SnF4 (bulk) (space group I4/mmm), etch reaction SnF4(s) + 2 CH3OH(g) → SnF2(OCH3)2(g) + 2 HF(g) | r²SCAN+rVV10 | energy of the overall reaction per atom removed 2.63 eV
fluorinated rutile SnO2(110) (9.3 F/nm²), reaction Sn* + 4 F* + 3 Ga(NMe2)3(g) → Sn vacancy + SnF(NMe2)3(g) + 3 GaF(NMe2)2(g) at a top Sn atom (originally bonded to 5 O and 1 F), lateral cell area of 1.29 nm² | r²SCAN+rVV10 (remark: this method missed its lab check on which materials etch; sensitive to the slab's thickness) | energy of the overall reaction per atom removed 5.32 eV
Cu2O (bulk) (space group Pn-3m), etch reaction 1/2 Cu2O(s) + HCl(g) + 2 CO(g) → CuCl(CO)2(g) + 0.5 H2O(g) | HSE06-D3(BJ)//r²SCAN+rVV10 (remark: only r2SCAN+rVV10 has a lab check's verdict) | energy of the overall reaction per atom removed -0.58 eV
SrF2(111) facet, reaction Sr* + 2 F* + CO(g) → Sr vacancy + SrF2(CO)(g) at a top Sr atom (originally bonded to 7 F), lateral cell area of 1.29 nm² | rev-vdW-DF2//r²SCAN+rVV10 (remark: not checked against measurements) | energy of the overall reaction per atom removed 5.91 eV
amorphous HfOF2 (a-HfOF2), reaction Hf* + 4 F* + 2 SiI4(g) → Hf vacancy + HfF2I2(g) + 2 SiFI3(g) at a top Hf atom (originally bonded to 6 F), lateral cell area of 1.39 nm² | rev-vdW-DF2//r²SCAN+rVV10 (remark: r2SCAN+rVV10 missed its lab check on which materials etch; one site of one small amorphous model) | energy of the overall reaction per atom removed 1.98 eV
CuCl (bulk) (space group F-43m), etch reaction CuCl(s) + 2 PEt3(g) → CuCl(PEt3)2(g) | ωB97M-V//r²SCAN+rVV10 (remark: only r2SCAN+rVV10 has a lab check's verdict) | energy of the overall reaction per atom removed -0.83 eV
ScF3 (bulk) (space group Pm-3m), etch reaction ScF3(s) + iPrOH(g) → ScF2(OiPr)(g) + HF(g) | RPBE//r²SCAN+rVV10 (remark: only r2SCAN+rVV10 has a lab check's verdict) | energy of the overall reaction per atom removed 3.01 eV
HfF4(-111) facet, reaction Hf* + 4 F* + HNMe2(g) → Hf vacancy + HfF3(NMe2)(g) + HF(g) at a top Hf atom (originally bonded to 6 F), lateral cell area of 1.78 nm² | r²SCAN+rVV10 (remark: this method missed its lab check on which materials etch) | energy of the overall reaction per atom removed 4.06 eV